Within r2SCAN meta-GGA, Nb2Ti2C3N (R-3m) is found to have a density of states within about 0.2 eV of the Fermi level of 0.327 states/eV per atom.
Within DFT (PBEsol), O substituting for C (next to 4 Hf and 2 Nb) in Hf3NbC4 (Cmmm) (1 in 16) is found to have a density of states within about 0.4 eV of the Fermi level of 0.251 states/eV per atom.
Within GFN1-xTB (tight binding), a neutral Vac(Se) center (next to 1 Mo and 2 V) in VMo3S6Se2 (Pm) (cell size N_atoms = 24) (remark: doubtful: it relaxed to a cell whose proportions differ from the given one's by over 8%) is found to have a density of states within about 0.4 eV of the Fermi level of 0.666 states/eV per atom.
A neutral As(In) center in In3Ga4As7 (indium gallium arsenide) (R3) (cell size N_atoms = 28) was studied in HSE06 hybrid DFT, where its theoretical widest gap near the Fermi level equals 0.504 eV and its theoretical gap between filled and empty levels equals 0.504 eV.
Within DFT (PBEsol), LaNi2BiAs (lanthanum nickel bismuth arsenide) (P4/nmm) (remark: without LO-TO splitting) is found to have a top optical phonon of 246 cm-1.
the Mg-Ag-Zn-Ga compound MgAg3ZnGa (P21/m) was studied in DFT (PBEsol), where its energy of formation equals -0.10 eV/atom.
W9MoSi17 (tungsten molybdenum silicide) (C2) was studied in HSE06 hybrid DFT, where its theoretical gap between filled and empty levels equals 0.000 eV.
A (110)-oriented surface of Ca-La compound CaLa (P4/nmm) (t_film = 10.5 Å) was studied in MACE-MPA-0 (machine-learned potential), where its surface energy equals 0.55 J/m2.
Within DFT-LDA, a neutral Si(i) center in ordered Ge0.625Si0.375 (Amm2) (in the germanium-rich limit, using a cell of 48 atoms) (remark: doubtful: it includes the strain energy of another functional's geometry) is found to have a defect formation energy of 3.21 eV.
A (11-20)-oriented surface of Ru-Co-Ni compound RuCoNi2 (R-3m) (t_film = 3.8 Å) was studied in HSE06 hybrid DFT (remark: doubtful), where its work function equals 4.20 eV.
Within vdW-DF2, AlGa2InP2As2 (Fmm2) (remark: doubtful: the gap is so narrow that the bands may be crossed or inverted) is found to have a theoretical band gap of 0.11 eV.
ordered In0.8Ga0.2 (P-1) was studied in HISS, where its density of states within about 0.4 eV of the Fermi level equals 0.354 states/eV per atom.